Pt on Al's site in wurtzite AlN [P63mc] (charge -2, spin 1/2, about C1 symmetry, nucleus: N with 3 Al at 1.80 to 1.85 Å and 1 Pt at 2.18 Å, 2.18 Å from the atom with the most spin) was studied in r2SCAN on HSE06 geometries, where its quadrupole coupling eQVzz/h of ¹⁴N equals 1.82 MHz and its net spin on the atom (in its Voronoi cell) equals 0.109 electrons.